Calculated properties

compound	functional	remark	0 K thermochemical limit for the reaction [eV]
the gas-phase dissociative electron attachment e⁻ + Sb(vinyl)Cl2 → SbCl2⁻ + C2H3	PBE0-D3(BJ)//ωB97X-D3(BJ)	not checked against measurements; a ground state's spin is unsure	0.96